{"compound": "monoclinic HfO2", "space_group": "P21/c", "system": "interstitial H next to interstitial H, net spin 0 μB at charge 0 and 1 μB at charge -1", "method": "DD-r2SCAN", "remark": "one charge is never the lowest (negative U); the host also self-traps holes; such values missed their lab check", "vertical emission energy if radiative (hole capture at charge -1) [eV]": 4.38}